formula; space group; theory; mean distance from the Co site to its 12 nearest neighbours [Å]
monoclinic Co₃Ni₂; #12; r²SCAN; 2.468